Compound  Symmetry  System  Functional  Remark  Result
Ga on Sn's site in free-standing monolayer SnSe (puckered)  -  -  r²SCAN+rVV10  such values missed their lab check  E(-/+) - E$_{VBM}$ 0.63 eV; E$_{CBM}$ - E(-/+) 0.76 eV; (+1/-1) charge transition level relative to the vacuum level -4.03 eV
rutile (titanium dioxide)  -  Cr$_\text{Ti}$, total magnetization (μB): 1 for q = +1, 2 for q = 0  r2SCAN  depends on the cell's size; the host also self-traps holes; from an extrapolated curve; such barriers missed their lab check, and real ones can be far lower  classical hole-capture energy barrier from the crossing of the configuration-coordinate curves, initial charge 0 0.03 eV; Marcus barrier for valence-band hole capture by the 0 charge state 0.03 eV
bare Si(100), with buckled dimers (p(2×2))  -  band of the Si-Cl stretch of Cl bonded to Si (2 modes per cell) at the reacting site after the step HfCl3* → HfCl2* + Cl* (earlier: HfCl4 dissociates at its bond to Cl), 1.2 nm² cell  PBEsol  not checked against measurements; the product may have lower forms  absolute IR intensity A per cell (E-field perpendicular to the surface) 29 km/mol
α-Al2O3  R-3c  Ca on Al's site next to Cl on O's site, charge +2, spin 1, about C1 symmetry, nucleus: Cl with 3 Al at 2.14 to 2.25 Å and 1 Ca at 2.50 Å, part of the defect, 6.03 Å from the atom with the most spin  r²SCAN on HSE06 geometries  -  ³⁵Cl nuclear quadrupole coupling constant e²qQ/h -13.0 MHz; Voronoi spin population of the atom 0.013 electrons
clean β-Si$_3$N$_4$(10$\bar{1}$0) slab  -  C atom (in a molecule with no bond to the surface; bonded to 3 H and Ga; C-Ga 1.88 Å) of intact adsorbed GaMe3, at a coverage of 0.76/nm²  r²SCAN ΔSCF on r²SCAN+rVV10 geometries  its lab check passed, but had no case like this; partly dissociated, with a bond stretched by over 18%; at best metastable, as a reacted form is lower; less sure, as electrons probably drifted into a level that the hole pulls down  binding energy E$_b$ of the carbon 1s level with respect to the vacuum level of the surface without adsorbates (calibrated to one measured line) 290.42 eV
H$_2$O$_2$/F⁻-mediated oxidation of the Ge-Ge bond of Ge(GeH$_3$)$_2$(OH)-GeH$_3$ (cluster model for Ge) in water  -  extra explicit H2O: 3, etchant: 1 M and preassociated, oxidation: multistep  LC-ωPBE-D3(BJ)/SMD//B3LYP-D4  this method missed its lab check; ωB97M-V's barriers for Ge and SiGe are far above those from measured etch rates  Gibbs free energy barrier at 25 °C (largest rise from the reactants or any preceding minimum) 151.6 kJ/mol; lg(k/s⁻¹) per bond from Eyring theory at 25 °C and c(preassociated etchant) = 1 mol/L -13.8
vanadium disilicide  P6$_2$22  Br$_\text{i}$, energetically most favorable site, Br dislodges Si and takes its place, 5 V and 9 Si around Br, host Si moved off regular sites, for HBr decomposing to dissolved Br and free H$_2$  PBEsol on rescaled r²SCAN geometries  not checked against measurements; the lowest interstitial has a host atom off its site, which may take a high barrier to reach; in the undisturbed crystal it would dissolve less, bind to vacancies much more strongly and perhaps move faster  E$_{sol}$ (no ZPE) 8.05 eV; dissolution energy with r2SCAN zero-point correction 8.06 eV
N dangling bond bonded to two Si, close to the interface of Si$_3$N$_4$ on (001) Si  -  1.6 Å into the amorphous Si3N4 from interface 1, total charge 0, reaction: N-H → bare N + H in a nearby bond  HSE06 + transition-state theory with a kT/h prefactor  one path at one site in one model; the bonds that change differ from those named; not checked against measurements  base-10 logarithm of the zero-point-corrected forward rate in s⁻¹ at 125 °C -14.9; base-10 logarithm of the zero-point-corrected forward rate in s⁻¹ at 400 °C -3.3
a-InGaZnO$_4$ at a low density of 5.24 g/cm³  -  O atom (neighbours Ga at 1.75 Å (which has 3 O), Ga at 1.90 Å (4 O), Zn at 1.96 Å (4 O); 2.95 Å from the defect) at an O vacancy (charge +2; the missing O was bonded to 2 In and 1 Ga; nearest metals In at 2.4 Å, Ga at 2.5 Å, In at 2.6 Å, Ga at 3.2 Å and In at 3.4 Å), 1 eV broadening, energies calibrated against the measured ZnO peak  LAK with a full core hole on r²SCAN geometries  such values missed their lab check; a learned potential made the glass  O K-edge absorption onset at a cross section of 0.25 Mb 531.05 eV; O K-edge absorption centroid position in the 528–548 eV window 538.60 eV; oxygen K-edge absorption peak energy (1st of 3 peaks) 531.6 eV; E$_{peak}$ (O K-edge XAS, 2nd of 3 peaks) 533.1 eV; energy of the 3rd of 3 absorption maxima at the oxygen K edge 537.4 eV
tetragonal lead titanate  P4mm  C$_\text{O}$, 2c site, 2-fold coordinated by titanium, average site–Ti distance 1.97 Å  r2SCAN  -  Q$_{Bader}$(C), q = +6 2.33 e
O$_3$ adsorption complex on an isolated two-dimensional MoSe$_2$ single layer  -  adsorbed as the whole molecule, 0.66 per square nanometre  r²SCAN+rVV10  the gap nearly closes, so it's sensitive to the cell and method  smallest interatomic distance between non-bonded adsorbate O and surface Se atoms 2.93 Å; largest change in O-O bond length on adsorption 0.017 Å
germanium telluride  R3m  polar rhombohedral structure, in uniaxial strain normal to (11-20), lateral lattice held  r2SCAN  past the first instability in r2SCAN  true axial stress σ$_t$ under 24% tensile strain 9.06 GPa; true axial stress σ$_t$ under 27% tensile strain 8.94 GPa; true axial stress σ$_t$ under 30% tensile strain 8.59 GPa
bare (0001) face of Ru  -  one impact of a neutral 15 eV Ar atom, 0° off-normal, 0 K slab, initial line of flight 0.77 Å from Ru in the top layer and 1.30 Å from Ru at z = 2.0 Å, depth z positive into the slab from the outermost host atom  r²SCAN molecular dynamics  one trajectory, not a mean  slab kinetic energy at 204.4 fs 4.02 eV
Mn replacing Ru at the Σ7 (321) symmetric tilt boundary about [$\bar{1}$11] in CsCl-type RuAl  -  substitutional at the most open Ru site, one solute per 1.00 nm²  r2SCAN  not checked against measurements  segregation energy relative to a substitutional site in bulk RuAl (negative = favorable segregation) 0.15 eV
amorphous In-Zn oxide (In:Zn = 2:1)  -  In atom (with a share of the trapped electrons; neighbours O at 2.07, 2.11 and 2.15 Å; nearest metal In at 2.94 Å; 3.76 Å from the defect) at an O vacancy holding one H (charge -1; as H on metal; the missing O was bonded to 3 In and 1 Zn; nearest metals In at 1.8 Å, In at 2.3 Å, Zn at 2.7 Å, In at 3.7 Å and In at 3.8 Å)  HSE06 ΔSCF on r²SCAN geometries  not checked against measurements; a learned potential made the glass; it may ionize in a larger cell; metals trap two of the electrons, and in HSE06 such forms are almost never as stable as charge +1; without the cell's charged background, about 0.2 eV higher per unit of positive charge  In 3d binding energy relative to the average for indium in the defect-free film -0.69 eV
single Ni atom adsorbed at a close-packed step of Ag(100)  -  -  r²SCAN+rVV10  the adatom is metastable, as it's lower once it enters or rearranges the surface; functionals disagree on its spin  adsorption energy difference between the foot of the step and the terrace (step minus terrace, negative if the step is favored) -0.337 eV
vanadium  Im$\bar{3}$m  B trapped at a vacancy, vacancy creation plus B insertion beside 14 V, B$_2$H$_6$ dissociating to supply B and give off H$_2$  PBEsol on rescaled r²SCAN geometries  not checked against measurements; run without spin, though r2SCAN would give the crystal moments  E$_{sol}$ (no ZPE) 0.32 eV; dissolution energy with r2SCAN zero-point correction -0.07 eV
subsurface interstitial S under the Si-terminated IrSi(011) surface  -  axes b < a < c, 1.3 S atoms/nm², most stable site up to 2.15 Å deep  r²SCAN+rVV10 on rescaled rev-vdW-DF2 geometries  the same calculation in rev-vdW-DF2 missed its lab check on pure metals; metastable, as a structure with a displaced host atom lies over 1 eV lower  E$_{abs}$ (S reference: H$_2$S(g) − H$_2$(g), exothermic if < 0) 2.81 eV; energy relative to the adsorbed state S* 4.09 eV
amorphous form of Ga$_2$O$_3$  -  O atom (bonded to 3 Ga; 3.83 Å from the defect) at interstitial H (charge -1; as a hydroxyl; nearest metals Ga at 2.4 Å, Ga at 2.4 Å, Ga at 2.5 Å, Ga at 3.0 Å and Ga at 3.2 Å)  HSE06 on r²SCAN geometries  such values missed their lab check; a learned potential made the glass; metals trap two of the electrons  ¹⁷O quadrupolar coupling constant C_Q 6.51 MHz
α-cristobalite SiO2(101) with 4.9 single silanols per nm²  -  band of the symmetric Si-C stretch of CH3 bonded to Si (mixed with the symmetric Si-O stretch of O bonded to two Si; motion of the slab's own bonds; one mode per cell) at the reacting site after the step O-H* + SiMe3(NC4H8) → O-SiMe2(NC4H8)* + CH4, 1.6 nm² cell  PBEsol  not checked against measurements; the product may have lower forms; less sure, as it couples to atoms that were held; rough, from few k-points  infrared band strength per cell, summed over the two in-plane axes 4.0 km/mol
a 3-atom Pt cluster on monolayer 1T-PtSe2  -  lowest form found, unreacted with the surface  r²SCAN+rVV10  this method missed its lab check; rests on an intact structure that is metastable against reacting with the surface  energy gain per atom on clustering of isolated adatoms (positive if clustering is favorable) 0.67 eV; energy required to detach a single atom from the cluster onto the bare surface as an isolated adatom 1.27 eV; energy per atom relative to the bulk metal 2.32 eV; E$_b$ = (E$_{slab}$ + n E$_{atom}$ − E$_{cluster}$/slab)/n 3.79 eV
SiH3 adsorbed on Ni/Si-terminated NiSi(111) precovered with 1.7 CH2CHCH2 per nm²  -  1.16 nm² cell  r²SCAN+rVV10//rev-vdW-DF2  the same calculation in rev-vdW-DF2 missed its lab check on clean surfaces  formation energy ΔE$_f$ with respect to gaseous SiH$_4$ and H$_2$ -0.96 eV; change in adsorption energy relative to the clean surface (positive = weaker binding) 0.02 eV
decomposition of surface-bound SiH$_2$Cl$_2$ to surface-bound SiH$_2$Cl and Cl on Si-terminated PtSi(011) (b < a < c) bearing an F precoverage of 5.1 per nm²  -  in-plane cell area 1.58 nm²  RPBE//rev-vdW-DF2  -  E$_a$,app (from the gas-phase reactant) 2.74 eV
β-PbF$_2$ (111) surface  -  reaction Pb(OCH3)* + F* + Si(CH3)3(OCH3)(g) → Pb(OCH3)2* + SiF(CH3)3(g) at a top Pb atom (originally bonded to 7 F), surface area of 1.35 nm² per cell  HSE06-D3(BJ)//r²SCAN+rVV10  not checked against measurements; may include a rearrangement of the surface  reaction energy of ligand uptake 0.06 eV